DFT results

Within HSE06, cubic K₄Ta₃NbO₁₂ (Im3̄m) (+1% biaxial strain in the (111) plane) is found to have an a-axis lattice constant of 8.005 Å, a crystal density of 6.373 g/cc, an average distance from each atom to its closest neighbor of 2.163 Å, a smallest first-neighbour distance of oxygen of 1.999 Å, a longest center-to-vertex distance in the O coordination polyhedron of 2.004 Å and a perpendicular strain ε⊥ along the (111) normal of -0.760 %. KAuCdS2 (P2/c) (+1% uniaxial strain along [100]) was studied in r²SCAN, where its conduction-band effective mass equals 0.43 m_e. Within PET-OMat-S (machine-learned potential), cubic strontium hexafluorotitanate (Fm3̄m) is found to have a GH of 18.89 GPa, a Young's modulus (Voigt–Reuss–Hill average) of 50.27 GPa, a C11 of 128.0 GPa, a C12 of 10.26 GPa, a C44 of 6.61 GPa and a Poisson's ratio νH in the Hill approximation of 0.331. Within PET-OMat-S (machine-learned potential), cubic TaPd₁₂ (Im3̄) (remark: without LO-TO splitting) is found to have a highest phonon wavenumber at q = 0 (without LO–TO splitting) of 210 cm-1. monoclinic BaSiS₃ (C2/m) was studied in EV93, where its conduction-band effective mass equals 0.81 m_e. Within GGA-PBEsol, HfZrRh4 (F-43m) is found to have a heat of formation of -0.61 eV/atom. rhombohedral Rh₄Ga₃Ge (R3) (on the lattice of Co4Ga3Ge) was studied in WC, where its near-Fermi-level density of states (DOS, window half-width ≈ 0.2 eV) equals 0.456 states/eV per atom. orthorhombic nickel monosilicide (Pmmn) (+1.12% shear strain between [001] and [010]) was studied in HSE06, where its calculated Eg equals 0.00 eV. In the lab, unstrained NiSi (Pnma) shows a band gap of 0 eV (metallic, no gap).